{"compound": "CH₃CH(CH₂)CH₃ on Al/Ir-terminated IrAl(110)", "method": "rev-vdW-DF2", "net atoms-in-molecules (AIM) charge of the adsorbate [e]": -0.17, "ΔΦ upon adsorption (1 adsorbate per 1.02 nm²) [eV]": -0.44, "ω_max of the adsorbate (harmonic) [cm^-1]": 3008}
{"compound": "single Mo atom on suspended single-layer 1T-HfSe₂ with one V_Se in the top face", "method": "r2SCAN+rVV10", "remark": "this method missed its lab check", "binding strength at the deepest site, measured from the isolated atom (positive if bound) [eV]": 3.26, "E_TS (through-sheet penetration, free atom = 0) [eV]": -1.46, "most favorable site energy measured from bulk molybdenum [eV]": 2.73, "ΔE_TS for passing through the sheet (ref. bulk Mo) [eV]": 4.53, "energy at the most stable site relative to an adatom on the pristine sheet [eV]": -0.52, "energy relative to an adatom on the pristine sheet at the transition state for passing through [eV]": 1.27}